DFT results

Crystal  Symmetry  Functional  Volume per atom [Å³/atom]
Ag1 Au1 Br3 Cl3 Cs2  #42  DFT-PBEsol  30.7